According to r²SCAN, Ag2CuTaS4 (Pmn21) has a mean Bader basin volume (Ag) of 21.4 Å³, a mean Bader basin volume (Cu) of 13.8 Å³, a mean Bader basin volume (Ta) of 14.9 Å³ and a mean Bader basin volume (S) of 25.5 Å³.